Calculated properties

## amorphous InGaZnO4 of low density (5.24 g/cm³), O atom (bonded to 2 In, 1 Ga and 1 Zn; 2.96 Å from the defect) at interstitial H (charge -1; as H on metal; nearest metals Zn at 1.7 Å, Zn at 1.8 Å, Zn at 2.9 Å, In at 3.0 Å and Ga at 3.6 Å)
r2SCAN results
remark: not checked against measurements; a learned potential made the glass; usually not the lowest form at this charge; includes a lasting rearrangement of the glass; without the cell's charged background, about 0.2 eV higher per unit of positive charge; with the core hole its sign may differ
initial-state O 1s binding-energy shift (relative to its element's mean in the defect-free film): 0.17 eV
initial-state O 1s binding-energy shift (relative to the same atom without the defect): -0.33 eV